First-principles data

Calculations on an O atom (bonded to 2 In, 1 Ga and 1 Zn; 3.01 Å from the defect) at an O vacancy holding two H (charge 0; as two H on metals; the missing O was bonded to 2 In, 1 Ga and 1 Zn; nearest metals Ga at 2.1 Å, In at 2.2 Å, Zn at 2.3 Å, In at 2.5 Å and Zn at 3.2 Å) in amorphous InGaZnO4 (a-InGaZnO4) with DFT-r2SCAN (remark: such values missed their lab check; a learned potential made the glass; the sign means little, as η is near 1) yield an oxygen-17 quadrupolar coupling C_Q of -1.80 MHz and a quadrupole asymmetry parameter η of 0.92.